crystal; space group; case; theory; remark; result
bare Mo(110) surface; -; "reaction MoO2Cl2 → MoOCl2* + O* at a full inhibitor layer of aniline (bound by aniline → C6H6N* + ½ H2; 2.6 per nm²), A = 1.54 nm² per cell"; rev-vdW-DF2//r²SCAN+rVV10; "not checked against measurements; the adsorbed precursor is ionized, so this holds only at about one per cell; the inhibitors move aside, over an unknown barrier"; activation barrier (from the adsorbed state) 0.50 eV
CH on CH-precovered Ir(111) (precoverage 7.8 nm⁻²); -; in-plane cell area 1.03 nm²; optB88-vdW//rev-vdW-DF2; the same calculation in rev-vdW-DF2 missed its lab check on clean surfaces; "formation energy (against CH4(g) and H2(g)) 1.15 eV; change in adsorption energy from the clean surface (positive if weaker) 0.66 eV"
amorphous SiO2 surface bearing 4.1 OH groups per nm²; -; reaction O-H* + Mo(C6H6)2 → O-Mo(C6H6)(C6H6·H)*, 1.45 nm² surface unit cell, gas-phase pressure of 10 Pa; transition-state theory on ωB97M-V//r²SCAN+rVV10; "r2SCAN+rVV10 missed its lab check on sticking probabilities; a lower path may exist; one patch of a glass that a learned potential made; the slab has a lower form"; "Arrhenius activation energy of the reaction from the adsorbed state (250 °C) 1.07 eV; log10 of the rate constant of the reaction from the adsorbed state in s⁻¹ (250 °C) 2.0; log10 of the reverse rate constant in s⁻¹ (250 °C) 5.0"
an adlayer of NH on Si-terminated TaSi2(10-12); -; 1.53 nm² cell; optB88-vdW//rev-vdW-DF2; "not checked against measurements; the surface itself rearranges"; mean formation energy per adsorbate (17.7 per nm², against NH3(g) and H2(g)) -0.35 eV
bare Ru(0001); -; Xe atom (bonded to Ru of the surface) of reacted XeF2 (split into Xe (on Ru) and 2 × F (on Ru)), coverage 0.99 per nm²; r²SCAN+rVV10; other products may be lower; "bond length Xe-Ru (to the surface) 2.93 Å; height above the adsorbate-free surface's top heavy atom 2.9 Å"
dissociative ionization of gaseous InHF2 into InF2 + H⁺ + 2 e⁻ by electron impact; -; -; PBE0-D3(BJ)//ωB97X-D3(BJ); not checked against measurements; thermochemical threshold energy at 0 K 16.41 eV
HfO2; Pca21, #29; C at the O position complexed with a vacant O site (C_O–Va_O), most stable geometry for each charge state; DFT-HSE06; not checked against measurements; "change in formation energy at a hydrostatic volume change of -1.5% (charge -2, Fermi level at the valence band top) 125 meV; change in formation energy at a hydrostatic volume change of +1.5% (charge -2, Fermi level at the valence band top) -119 meV; change in formation energy at -2% biaxial strain in the (001) plane (charge -2, Fermi level at the valence band top) 205 meV; change in formation energy at +2% biaxial strain in the (001) plane (charge -2, Fermi level at the valence band top) -271 meV; change in formation energy at -1% strain under uniaxial stress along [100] (charge -2, Fermi level at the valence band top) -6 meV; change in formation energy at +1% strain under uniaxial stress along [100] (charge -2, Fermi level at the valence band top) 0 meV"
interstitial F at the metastable form of the coincidence interface of tetragonal MoSi2(110) with O-terminated α-quartz SiO2(0001); -; minimum-energy site, areal solute density 1/1.59 nm⁻², commensurate 9:7 surface cells, θ = 19°, ε(SiO2) = 4.4%, 4%; DFT-r2SCAN; "an idealized interface, with no sites tried inside the SiO2; the partner has distorted; the clean interface may be only metastable; the host has moments that may be an artifact"; "shortest F-Si distance from the solute 1.72 Å; shortest F-Mo distance from the solute 2.25 Å; Bader charge of the F solute -0.88 e; Voronoi volume of the F solute 15.2 Å³"
Ni-for-Si substitution at the Σ5 (210)[001] STGB of fluorite NiSi2; -; replacing Si at a distance of 2.0 Å from the grain-boundary plane, 1.30 nm² per antisite atom; DFT-r2SCAN; not checked against measurements; segregation energy from a substitutional site in bulk NiSi2 (negative if bound) 0.15 eV
gas-phase dissociative electron attachment e⁻ + Si(NH2)(OMe)3 → Si(OMe)3⁻ + NH2; -; -; B2GP-PLYP-D3(BJ)//ωB97X-D3(BJ); not checked against measurements; thermochemical threshold energy at 0 K 3.57 eV
V_O defect in amorphous In-Ga-Zn oxide, In/Ga/Zn = 1/1/4; -; mean over 4 sites with 1 In + 1 Ga + 1 Zn around the O site, Fermi level at the conduction band minimum, against ½O2; DFT-HSE06; "a learned potential made the glass; not checked against measurements; some of its traps are shallow in r2SCAN, and may ionise in a larger cell"; formation energy (charge 0) 3.50 eV
organosilicate glass (SiCOH) with one methyl group to three Si (modelled as Si30C10O55H30); -; reaction Si-O + NH3 → Si-NH2 + H-O of one molecule with one Si-O bond, at one 1.6 Å bond picked as typical, with the attacked Si bonded to 4 O, and the leaving O to 2 Si at an angle of 153° to the bond; transition-state theory on r²SCAN+rVV10; "not checked against measurements; the glass is a bond-switching model; rough, as the saddle's unstable mode wasn't resolved; no tunnelling or back reaction"; "log10 of the prefactor in s⁻¹ (including the zero-point term, 25 °C) 13.5; log10 of the rate constant in s⁻¹ (once the molecule is beside the bond, 400 °C) 9.0; log10 of the rate per bond in s⁻¹ (in equilibrium with the gas at 1 bar, 400 °C) -9.2; log10 of the prefactor in s⁻¹ (including the zero-point term, 400 °C) 13.2; log10 of the rate constant in s⁻¹ (once the molecule is beside the bond, 900 °C) 10.7; log10 of the rate per bond in s⁻¹ (in equilibrium with the gas at 1 bar, 900 °C) -3.2"
gaseous Ga2(C11H24Te2)Cl6 (C11H24Te2 has SMILES CC(C)(C)[Te]CCC[Te]C(C)(C)C); -; from the crystal with space group P-1, 2 formula units per primitive cell; rev-vdW-DF2; -; "dipole moment 1.91 D; lowest harmonic wavenumber 14 cm-1; mean Ga-Cl bond length 2.183 Å; mean Ga-Te bond length 2.704 Å"
dimerized Si(100)-(2×1) slab with one Si–OH and one Si–H bond per dimer (all Si–OH on the same side of the row); -; "band of the twist of CH2 bonded to C and N (the higher in wavenumber of 2 such; 2 modes per cell) at the reacting site after the step O-H* + Hf(NEtMe)4 → O-Hf(NEtMe)3* + HNEtMe, in-plane cell area of 1.2 nm²"; rev-vdW-DF2; "not checked against measurements; the product may have lower forms"; infrared intensity (per cell, field normal to the surface) 7.0 km/mol
Al2O3 on the In-terminated InP(001) surface; -; "P atom (bonded to 4 In at 2.55 to 2.56 Å; 8.0 Å into the InP from the interface) in a stack"; DFT-HSE06; one small model of the interface; intrinsic-atomic-orbital (IAO) charge of P (ground state) -0.32 e
the aqueous cleavage of the Si-O bond of SiF3-OAs(OH)2 (a cluster model of arsenic-doped oxide) by HF; -; 3 further explicit waters, etchant at 1 mol/L, associative path; ωB97M-V/SMD//B3LYP-D4; this method missed its lab check; "electronic energy of the third intermediate relative to the separated reactants (adduct) -82.1 kJ/mol; electronic energy of the fourth transition state relative to the separated reactants (H transfer) -57.9 kJ/mol; electronic energy of the fifth transition state relative to the separated reactants (Si-O breaks) -54.3 kJ/mol; electronic energy of the product complex relative to the separated reactants -88.8 kJ/mol"
Al atom dissolved interstitially in amorphous WO3; -; charge state +3, EF at midgap, averaged over the lowest-energy site of each cell; r²SCAN+rVV10 on r²SCAN geometries; "not checked against measurements; a learned potential made the glass"; "solution energy (against bulk Al) -7.96 eV; solution energy (against a free Al atom) -11.69 eV"
gas-phase reaction Hf(CH3O)3Cp + cyclo[OSiH2OSiH2] → Hf(OSiH2OSiH2(cyclo[CHCHCHCHCH]))(CH3O)3; -; "second reactant: a molecular model of a siloxane ring of two Si; surface modeled: silica"; ωB97X-D3(BJ); -; "reaction entropy at 298 K and 1 bar -152.7 J/(mol K); zero-point contribution to the reaction enthalpy 1.5 kJ/mol"
gas-phase formation of SiH2INHNH2 and HI from SiH2I2 and N2H4 by protonolysis; -; -; ωB97X-D3(BJ); -; "Si-N distance (new bond in the first product) 1.71 Å; Si-N Mayer bond order (new bond in the first product) 1.28; Hirshfeld charge on the Si in the first product 0.33 e; H-I distance (new bond in the second product) 1.61 Å; H-I Mayer bond order (new bond in the second product) 0.99"
anatase TiO2 with 1 Sn for Ti in 16 formula units; -; stress-free; DFT (LDA); "the same calculation in r2SCAN+rVV10 missed its lab check; these methods wrongly put other TiO2 phases below rutile"; energy relative to the rutile phase -17.8 meV per formula unit
amorphous In-Ga oxide (In:Ga = 3:1); -; "O atom (bonded to 2 In and 1 Ga; 3.93 Å from the defect) at interstitial H (charge -1; as a hydroxyl; nearest metals In at 2.4 Å, In at 2.5 Å, In at 2.6 Å, Ga at 2.9 Å and In at 2.9 Å)"; LAK on r²SCAN geometries; "such values missed their lab check; a learned potential made the glass; it may ionize in a larger cell; metals trap two of the electrons, and in HSE06 such forms are almost never as stable as charge +1; the sign means little, as η is near 1"; quadrupole coupling C_Q of ¹⁷O -2.98 MHz
zincite (ZnO); -; Se at the O position (Se_O); DFT-HSE06; -; "highest stable charge 2 e; lowest stable charge 0.00 e"
gaseous SnPhCl3; -; name: trichloro(phenyl)tin; ωB97X-D3(BJ); -; "Hirshfeld charge on the Sn atom 0.55 e; Hirshfeld charge on the phenyl ligand 0.00 e; Hirshfeld charge on each Cl atom -0.18 e"
Al-terminated P-3m1-Pt2Al3(0001) surface, atomically flat and clean; -; termination with the outermost layer 0.97 Å above the (Pt) layer beneath it, primitive surface unit cell; DFT-r2SCAN; -; relaxation of the top interlayer spacing (negative if it contracts) -14.3 %
Sn adatom on free-standing monolayer 2H-MoTe2; -; -; DFT-HSE06; such sites, shapes and spins missed their lab check; "net spin moment (charge +2) 0.0 μB; distance from the Sn atom to its nearest neighbour, Te (charge +2) 2.90 Å; height of the Sn atom above the sheet's outer atomic plane (charge +2) 1.91 Å; Bader charge of the Sn atom (charge +2) 0.84 e; net spin moment (charge +1) 1 μB; distance from the Sn atom to its nearest neighbour, Te (charge +1) 2.97 Å"
4H-SiC(11-20) with H on all other sites; -; "reaction SiCl2(g) → SiCl2* (addition to dangling bonds; one Si atom bonds to the bare site) at a bare Si atom, adjacent C-H group, surface supercell of 1.07 nm²"; rev-vdW-DF2//r²SCAN+rVV10; not checked against measurements; reaction energy (from the separated reactants to the product) -1.64 eV
dissociation step *Al(C2H5)3I → *Al(C2H5)2I + *C2H5 on the (111) facet of Al3Sc terminated by both Al and Sc; -; -; r²SCAN+rVV10//rev-vdW-DF2; "the same calculation in rev-vdW-DF2 missed its lab check; no saddle, as the path falls straight to the products"; energy of the proposed path's top above the adsorbed reactant 0.40 eV
diffusion of the Si vacancy along the coincidence interface of tetragonal MoSi2(110) with TiN(001); -; 6:12 coincidence cell, rotation angle 1.7°, TiN strained by 2.7% and -3.8%; DFT-PBEsol; "the same calculation in r2SCAN missed its lab check; an idealized interface"; segregation energy from the same defect in bulk MoSi2 (negative if bound) -1.94 eV
gaseous NH3⁺; -; doublet, cation of: ammonia; ωB97X-D3(BJ); -; "Hirshfeld charge on the N atom 0.22 e; Hirshfeld charge on each H atom 0.26 e; Hirshfeld spin population on the N atom 0.90; Hirshfeld spin population on each H atom 0.04"
GaAs; F-43m, #216; ordered alloy with Zn substituting for 1 of 8 Ga atoms, cell formula Ga7ZnAs8, SG F-43m, charge 0, tensile axis [111], other σij = 0; DFT-r2SCAN; -; "distance between the Ga-As neighbours that the load stretches most (at 0% tensile strain) 2.467 Å; distance between the Ga-As neighbours that the load stretches most (at 1% tensile strain) 2.479 Å; distance between the Ga-As neighbours that the load stretches most (at 2.5% tensile strain) 2.498 Å; distance between the Ga-As neighbours that the load stretches most (at 5% tensile strain) 2.537 Å; distance between the Ga-As neighbours that the load stretches most (at 7.5% tensile strain) 2.581 Å; distance between the Ga-As neighbours that the load stretches most (at 10% tensile strain) 2.640 Å"
a regular Zn-O bond near the interface of amorphous HfO2 on amorphous In3GaZn2O8; -; 0.4 Å into the amorphous HfO2 from interface 2, total charge 0, reaction: Zn-O + H2 → Zn-H + H-O; HISS; "one path at one site in one model; the bonds that change differ from those named; not checked against measurements"; "energy of the initial state relative to the neutral site alone and H2 in the gas 0.79 eV; energy of the transition state relative to the neutral site alone and H2 in the gas 1.87 eV; energy of the final state relative to the neutral site alone and H2 in the gas 0.87 eV"
the aqueous cleavage of the Si-F bond of SiF3-F by HO2⁻ (keeping its O-O bond); -; 3 further explicit waters, etchant at 1 mol/L, associative path; ωB97M-V/SMD//B3LYP-D4; "this method missed its lab check; the change with temperature is unreliable"; "Gibbs energy barrier at 80 °C (largest rise from the reactants or any minimum reached first, even off the path) 67.2 kJ/mol; log10 of the Eyring rate per bond in s⁻¹ (80 °C, 1 mol/L of etchant) 2.9"